Computed values

compound  space group  system  theory  calculated E_gap [eV]
Nb6VPd  I4/mmm, #139  (100)-oriented surface, 4.6 Å slab  r2SCAN+SOC  0.00
HoOH  F-43m, #216  -  HISS  5.66
InGaAl3Sb5  Cm, #8  -  HSE03  1.20
Pd8As2P  C2/m, #12  (100)-oriented surface, 13.5 Å slab  r2SCAN meta-GGA  0.00